Simulation summary

Compound & Symmetry & System & Functional & Density of states within about 0.4 eV of the Fermi level [states/eV per atom] \\
\hline
Ni$_8$As$_6$BiSb & Fmm2 & uniaxial [001] strain of +3% & LDA & 0.625 \\